First-principles data

## RbNa2SmI6 (R3)
r2SCAN results
Frohlich mass (hole): 2.6 mₑ
electron Fröhlich mass: 6.2 mₑ

## CuIn3P2S2 (P-4m2, no. 115), electron transport
HSE06 with spin–orbit coupling results
absolute Seebeck coefficient S(T = 600 K) at doping level N = 1e+18 cm⁻³: -310 uV/K
absolute Seebeck coefficient S(T = 600 K) at doping level N = 1e+19 cm⁻³: -138 uV/K
absolute Seebeck coefficient S(T = 600 K) at doping level N = 1e+20 cm⁻³: -44 uV/K

## β-InSe (P63/mmc)
r2SCAN results
Tr(ε∞)/3: 7.10
mean static relative permittivity εs: 9.5
average polar optical phonon (POP) energy: 26 meV
mean energy of the phonon modes ⟨Eph⟩: 16 meV
lab value: electronic permittivity = 6.7 (β, in the basal plane, 298 K, Lorentz oscillator reflectance fit); InSe (phase not stated): static permittivity = 10.6

## Mg2B24C (P-4n2, no. 118), at 300 K
r2SCAN results
a-axis κph within one 100 nm crystallite: 6.1 W/mK
lattice contribution to the thermal conductivity along b within one grain of size 100 nm: 6.1 W/mK
single-grain lattice thermal conductivity κl (c axis, 100 nm grain): 10 W/mK